First-principles data

[DFT (r2SCAN)] Ru2VTi3Si4 [No. 38], uniaxial [010] strain of +1.5%: maximum first-shell V–neighbour separation r_max = 3.261 Å, strain averaged over the two transverse directions = -0.427 %